Calculated properties

gas-phase reaction WF6 + SiH(OSiH3)3 → W(Si(OSiH3)3)F5 + HF, second reactant: a molecular model of a hydride; surface modeled: silica | ωB97X-D3(BJ) | length of the newly formed W–Si bond in the first product 2.56 angstrom | Mayer bond index for the W-Si bond formed in the first product 0.82 | Hirshfeld stockholder charge on the first product's tungsten atom 0.81 e | distance between the newly bonded H and F atoms in the second product 0.93 angstrom | BO_Mayer(H–F) of the new bond in product 2 0.97